DFT results

We ran HSEsol+SOC on HfSn2 [Cmcm] and found that its volume is 22 A^3/atom. We ran r2SCAN meta-GGA on PbSiGe6 [I-4] ((001) biaxial strain, ε = +3%) and found that its volume is 25 A^3/atom. When Zr2MnB4 [Immm] is calculated with DFT (PBEsol), the volume is 11 A^3/atom. We ran r2SCAN meta-GGA on RuPdSi2 [Fm-3m] and found that its volume is 13 A^3/atom.